Computed values

DFT-r2SCAN run on YSc2In3N6 (space group Pmm2), neutral In vacancy (site 3 of 3), 24-atom cell (remark: doubtful: the moment doesn't fit the electron count, so bands are partly filled on this k-mesh) finished: total spin magnetic moment of the cell = 2.844 μB, largest single-site spin moment (m_max) = 0.381 μB